DFT results

SevenNet-0+D3(BJ) (machine-learned potential) predicts that the (110) surface of LaOF (F-43m) (10.2 Å film) has a surface energy γ of 0.91 J/m².

PET-OMAD-S (machine-learned potential) gives Al substituting for Ge in WMoGeSi3 (P4mm) (1 in 4) a ΔE_sub of -0.40 eV.

GGA-PBEsol predicts that the (10-10) SnGe surface (P63/mmc, hexagonal) (10.1 Å thick film) (remark: doubtful: it includes the strain energy of another functional's geometry) has a surface energy γ of 0.44 J/m².

GGA-PBE predicts that HfZrN2 (C2/m, monoclinic) has an incompressibility of 252 GPa.

LDA predicts that AlBP2 (P-4m2, tetragonal) has a Γ-point frequency of the computational cell's topmost phonon branch of 671.5 cm^-1.

SevenNet-0 (machine-learned potential) predicts that the (110) AgCd surface (Pm-3m, cubic) (7.0 Å thick film) has a surface energy γ of 0.59 J/m².

PBE+D3 predicts that a neutral vacancy on the magnesium sublattice in chalcopyrite magnesium silicon nitride (I-42d, tetragonal) (supercell size: 32 atoms) has a cell spin magnetic moment of 2 Bohr magnetons and a maximum spin magnetic moment on a single atom of 0.481 Bohr magnetons.

HSE06@PBE predicts that a neutral vacancy on the oxygen sublattice (next to 2 Al and 1 Ta) in alumotantite (aluminum orthotantalate) (supercell size: 48 atoms) has a calculated largest gap near EF of 3.247 eV and a calculated HOMO-LUMO gap of 1.965 eV.

GGA-PBE gives the (100) surface of BiSbSe3 (Pnma) (17.4 Å film) (remark: doubtful: the cell may not be fully relaxed) a slab thickness between the outermost nuclei of 18.34 Å.

PBE0@PBE gives a neutral O vacancy in SbPbBiO6 (P312) (27-atom cell) a calculated largest gap near EF of 2.728 eV and a calculated HOMO-LUMO gap of 2.728 eV.

AM05 gives the (11-20) Ca2PI surface (R-3m, rhombohedral) (12.9 Å thick film) a VBM depth below vacuum of 3.37 eV.

GGA-PBE predicts that a neutral lithium interstitial in SnSi3 (P-4m2, tetragonal) (supercell size: 32 atoms) has a max. displacement of host atoms of 0.048 Å.